Simulation summary

| formula | space group | system | method | remark | result |
|---|---|---|---|---|---|
| rhombohedral V6Au | #148 | - | PBEsol | without LO-TO splitting | highest optical phonon frequency at Γ 310 1/cm |
| Ga3Bi | P63/mmc | (10-10) surface, 5.7 Å film | r²SCAN | - | workfunction 4.33 eV |
| hexagonal diamond Si | #194 | F at a substitutional site, site fraction 1/36 | r²SCAN | doubtful: the moment doesn't fit the electron count, so bands are partly filled on this k-mesh | computed energy gap between occupied and unoccupied states 0.000 eV |
| (111) L12 Pt3In surface | #221 | film 9.2 angstroms in thickness | PBEsol+SOC | - | workfunction 5.01 eV |
| Li3OsO4 | C2/m | (010) surface, 5.8 Å film | r2SCAN+D3(BJ) | not the ground state | largest local magnetic moment (spin contribution) 1.470 μ_B |
| YMoN3 | Ama2 | - | PET-OMat-S (machine-learned potential) | - | shear modulus (VRH average) 57.14 GPa; Young's modulus (Voigt–Reuss–Hill average) 149.7 GPa; Poisson's ratio (Voigt–Reuss–Hill average) 0.310; longitudinal wave speed cL in a polycrystal 6.377 km s⁻¹; shear sound speed (polycrystalline) 3.347 km s⁻¹; Debye temperature derived from elastic moduli 454.2 K |
| orthorhombic CuC2N3 | #63 | Ir atom occupying a Cu lattice site, x_Ir = 25% | r2SCAN+D3(BJ)-ATM | doubtful: the moment doesn't fit the electron count, so bands are partly filled on this k-mesh | net spin magnetization integrated over the cell 1.333 μ_B; largest local magnetic moment (spin contribution) 0.609 μ_B |
| orthorhombic LaTiO3 | - | Br atom occupying an O lattice site (4-fold site), site fraction 1/24 | LDA | - | near-Fermi-level density of states (DOS, window half-width ≈ 0.4 eV) 0.469 states/eV per atom |
| Fe2CoPt | I-4m2 | (100) surface, 3.6 Å film | HISS | doubtful: the cells may be in different spin or electronic states, so their differences needn't come from the stated change | magnetization M 2.37 μB per atom |
| Cd2HgS3 | P1 | Cu substituting for Cd (site 2 of 3), 1 in 12 | r2SCAN+D4 | doubtful: the moment doesn't fit the electron count, so bands are partly filled on this k-mesh | computed maximum bandgap in the neighbourhood of the Fermi energy 0.597 eV; computed energy gap between occupied and unoccupied states 0.000 eV |
| orthorhombic MgLa2Pt3Sn4 | #21 | Ga atom occupying a Sn lattice site (site 3 of 3), site fraction 1/12 | HSE06 | doubtful: it includes the strain energy of another functional's geometry | substitutional energy 0.08 eV |
| AgTeSe4 | P2/c | (010) surface, 7.9 Å film | HSE06 | - | computed bandgap 0.00 eV |